Crystal	Functional	Remark	Result
loss of SiH3 from Mg(SiH3)Cl to give MgCl in the gas phase	B2GP-PLYP-D3(BJ)//ωB97X-D3(BJ)	not checked against measurements	0 K bond dissociation energy 2.47 eV
Ta(CH3)(NH2)Cl2 adsorbed on the N-terminated (10-11) surface of ε-TaN	RPBE//rev-vdW-DF2	the same calculation in rev-vdW-DF2 missed its lab check; some starts fell apart, so it may be short-lived	ΔE_f (vs. Ta(s), CH4(g), HCl(g), NH3(g), H2(g)) -3.25 eV